First-principles data

a 5-atom Mo cluster on Ru(0001), with a quarter layer of O in hcp hollows (2×2), lowest flat-lying form by r2SCAN+rVV10 (remark: the slab's magnetism may be an artefact; the flat form may be barely stable, or a saddle) -> shortest Mo-Mo internuclear distance in the cluster 2.28 Å, nearest-neighbor distance to a surface Ru atom 2.55 Å, net Bader charge of the cluster 1.88 e, μ$_{spin}$(cluster), Hirshfeld 0.2 μ_B, cluster–substrate binding energy excluding the relaxation of the detached cluster (positive = bound) 13.81 eV
tetragonal (P42/nmc) Hf0.5Zr0.5O2 with Y on 6.25% of the cation sites, Gd on 6.25% of the cation sites and compensating vacancies on 3.12% of the O sites, stress-free, one quasi-random Hf14Zr14Y2Gd2O62 cell by r2SCAN+rVV10 (remark: this method missed its lab check; the tetragonal cell is distorted, and is tetragonal only on average; nearer to cubic than to tetragonal) -> mean strain-clamped static permittivity, electronic plus ionic 29.3, lowest principal static dielectric constant at constant strain 25.4, intermediate principal value of the clamped static dielectric tensor 29.9, largest principal static dielectric constant at fixed strain 32.7
reaction Ni(tmeda)Cl2(g) + 5 SiH2I2(g) → NiSi2(s) + tmeda(g) + 1/2 SiCl4(g) + 5/2 SiI4(g) + 5 H2(g), tmeda: tetramethylethylenediamine by rev-vdW-DF2 (remark: this method missed its lab check, putting depositions too far uphill) -> electronic energy change of the reaction, ΔE -2.35 eV, Gibbs free energy change at 200 °C for gaseous reactants and products each at 1 bar -3.84 eV, Gibbs free energy change at 300 °C for gaseous reactants and products each at 1 bar -4.10 eV, Gibbs free energy change at 400 °C for gaseous reactants and products each at 1 bar -4.36 eV
MoO$_2$Cl* → MoOCl* + O* on Mo(321) by RPBE//rev-vdW-DF2 -> energy barrier for the surface reaction from the adsorbed initial state 0.32 eV
O1 Zn1 (P6$_3$mc), H interstitial at the (10-10) IDB* inversion domain boundary, defect charge of +1 by DFT-r2SCAN -> QTAIM charge of H at the energetically most favorable site in the fault 0.55 e, distance between hydrogen and its closest atom at the energetically most favorable site in the fault 0.969 Å, net atomic charge of H from Bader analysis, far from the fault 0.53 e, shortest bond length of H in the bulk-like region away from the fault 0.965 Å
gas-phase dissociative ionization e⁻ + HfCl3(NMe2) → HfCl3 + NMe2⁺ + 2 e⁻ by CCSD(T)//ωB97X-D3(BJ) (remark: not checked against measurements; a ground state's spin is unsure; the ion is taken intact, though it has a lower isomer) -> 0 K thermochemical threshold energy 13.22 eV
4H-SiC, Mg$_\text{Si}$, 4H polytype, charge -1, spin 1/2, on the quasi-cubic site of Si, about Cs symmetry, nucleus: C with 3 Si at 1.82 to 1.83 Å and 1 Mg at 2.08 Å, 3.45 Å from the atom with the most spin, mean of 2 alike by r2SCAN on HSE06 geometries (remark: in a test radical the isotropic part was over 25% off the all-electron value) -> isotropic ¹³C hyperfine coupling constant 9.55 MHz, ¹³C anisotropic hyperfine parameter b (A∥ = a + 2b) 7.37 MHz
zinc-blende BP, Cr$_\text{B}$ by DFT-r2SCAN -> Q$_{Bader}$(Cr), q = +1 0.95 e, Q$_{Bader}$(Cr), q = 0 0.92 e
S at the Σ9 (111)/(-1-15)[1-10] asymmetric tilt grain boundary in fcc Cu, solute coverage of 1.0 nm⁻² by DFT-r2SCAN (remark: this method missed its lab check; a lower structure may exist) -> solute segregation energy from its most stable site in bulk Cu to the most favourable segregation site (negative for exothermic segregation) -0.65 eV
gaseous HfCpCl3, name: trichloro(cyclopentadienyl)hafnium by ωB97X-D3(BJ) -> charge on the Hf atom from Hirshfeld population analysis (HPA) 0.56 e, Hirshfeld charge of the cyclopentadienyl ligand 0.08 e, Hirshfeld atomic charge of each Cl -0.21 e
reaction of adsorbed AlH3Cl with adsorbed IrCl2 to form adsorbed AlH2Cl and IrHCl2 on Ir(111) by RPBE//rev-vdW-DF2 (remark: this method puts whole depositions too far uphill; a bond is so stretched that an adsorbate may be little more than its pieces) -> reaction energy E$_{rxn}$, non-interacting separate adsorbates -0.12 eV
N dangling bond (backed by three Ga) with O in place of the N near the interface of Al2SiO5 on GaN(0001), in the GaN, 1.2 Å away from interface 2 with Al$_2$SiO$_5$, nitrogen face (000-1) by DFT-r2SCAN (remark: one site in one model; shallow levels aren't counted) -> charge state with the lowest formation energy at every Fermi level in the GaN gap 0.00 e
a-SiO$_2$ (4.1 OH/nm²), etch step (*O)2SiCl2 + HCl(g) → (*O)SiCl3 + *OH (HCl breaking the Si-O back bond; once the site has reacted with 1 HCl), cleavage of the 1.61 Å bond of the Si initially coordinated by O at 1.60 and 1.61 Å and Cl at 2.03 and 2.04 Å, cell area 1.45 nm² by HSE06-D3(BJ)//r2SCAN+rVV10 (remark: not checked against measurements; one patch of a glass that a learned potential made; one site of one small amorphous model; the surface is metastable, as it has a lower form) -> E$_{ads}$ = E(surface + reactant) − E(surface) − E(reactant) -0.44 eV, energy change on forming the product from the separated reactants -0.13 eV
zinc-blende Si$_{0.5}$Ge$_{0.5}$ (F-43m), V$_\text{Si}$-C$_\text{Si}$ pair, an ordered alloy, charge +1, spin 1/2, about Cs symmetry, nucleus: Ge with 1 C at 2.08 Å and 3 Si at 2.44 Å, 3.41 Å from the atom with the most spin by DD-PBE0 on HSE06 geometries (remark: sensitive to the k-mesh) -> net unpaired spin inside the atomic Voronoi polyhedron 0.018 electrons
Al1 Sb1 (F-43m), Fe_Al at the (111) intrinsic stacking fault, defect charge of 0 by DFT-r2SCAN -> net atomic charge of Fe from Bader analysis, site nearest the fault plane 0.61 e, nearest-neighbour distance of Fe at the site closest to the fault plane 2.637 Å, net atomic charge of Fe from Bader analysis, far from the fault 0.60 e, shortest bond length of Fe in the bulk-like region away from the fault 2.637 Å, defect relaxation volume away from the fault, in the bulk-like region -2.4 Å3
gas-phase dissociative ionization e⁻ + C6H5Cl → Ph + Cl⁺ + 2 e⁻, parent molecule: chlorobenzene by B2GP-PLYP-D3(BJ)//ωB97X-D3(BJ) (remark: this method's mean absolute error is over its lab check's limit) -> 0 K thermochemical threshold energy 17.02 eV
two-atom system of uncharged Tc and Ir in free space, lowest-energy state found, with respect to the isolated atoms by scalar-relativistic ωB97M-V (remark: not checked against measurements) -> interaction energy at a separation of 0.8 Å 673.1 eV, interaction energy at a separation of 0.9 Å 396.6 eV, interaction energy at a separation of 1 Å 236.6 eV
Si(111) with one H on each top Si atom, etch step (*Si)3SiF + H2O(g) → (*Si)2SiF(OH) + *SiH (H2O breaking the Si-Si back bond), cell area 1.15 nm² by r2SCAN+rVV10 -> Si-O separation at the saddle point (bond formed in the reaction) 1.78 Å, Si-H separation at the saddle point (bond formed in the reaction) 1.79 Å, O-H separation at the saddle point (bond broken in the reaction) 1.18 Å, Si···Si separation in the transition state, a bond that is broken 3.02 Å, lower bound on ν‡, the imaginary frequency at the saddle point 972 cm^-1
wurtzite Al$_{0.75}$Sc$_{0.25}$N with 8.33% of the anions replaced by As, unstressed, disorder represented by a single Al$_{36}$Sc$_{12}$N$_{44}$As$_4$ quasirandom cell by DFT-PBEsol -> open-circuit longitudinal sound velocity along the c axis 8.60 km/s
α-AlF3(01-12) at its fivefold site, reaction Al* + F* + CH4(g) → Al(CH3)* + HF(g) at a top Al atom (originally bonded to 5 F), 1.92 nm² cell by r2SCAN+rVV10 (remark: not checked against measurements; a state may be metastable) -> energy change on ligand uptake 2.90 eV
gas-phase reaction FeCpI(CO)2 → FeI(CO)2 + Cp by a collision-limit estimate on PBE0-D3(BJ) (remark: not checked against measurements; a ground state's spin is unsure) -> log10 of an upper bound on the high-pressure rate constant in s⁻¹ at 200 °C -7.7, log10 of an upper bound on the high-pressure rate constant in s⁻¹ at 300 °C -2.5, log10 of an upper bound on the high-pressure rate constant in s⁻¹ at 400 °C 1.1
gas-phase dissociative ionization e⁻ + SnCl(NMe2)2 → Sn(NMe2)2 + Cl⁺ + 2 e⁻ by PBE0-D3(BJ)//ωB97X-D3(BJ) (remark: not checked against measurements) -> 0 K thermochemical threshold energy 15.37 eV
N4 Si3, N primary knock-on atom (PKA), β-Si$_3$N$_4$ structure, PKA off the threefold axes with 3 Si neighbors, 182-atom supercell, 0 K, recoil direction [-0.17 0.03 0.14 1], 56° from the direction to a bonded neighbor, impact parameter 1.4 Å with the Si atom 1.0 Å ahead, single trajectory, PKA energy 20.6 eV by r2SCAN molecular dynamics -> elapsed time t at peak PE 84.9 fs, recoil atom displacement at peak potential energy 4.74 Å, shortest N-N interatomic distance in the supercell during the trajectory 1.45 Å, N–Si distance of closest approach in the simulation cell 1.49 Å, shortest Si-Si interatomic distance in the supercell during the trajectory 2.42 Å
a-InGaZnO (In:Ga:Zn = 1:2:1), O atom (bonded to 1 In, 1 Ga and 2 Zn; 3.40 Å from the defect) at an O vacancy holding one H (charge +1; as H on metal; the missing O was bonded to 1 In, 2 Ga and 1 Zn; nearest metals Zn at 1.9 Å, In at 2.0 Å, Ga at 2.4 Å, Ga at 2.9 Å and Ga at 3.2 Å) by DFT-r2SCAN (remark: not checked against measurements; a learned potential made the glass; includes a lasting rearrangement of the glass; without the cell's charged background, about 0.2 eV higher per unit of positive charge; with the core hole its sign may differ) -> initial-state O 1s binding energy relative to the average for oxygen in the defect-free film 0.00 eV, O 1s BE shift (initial state only, same atom, defective minus pristine) -0.01 eV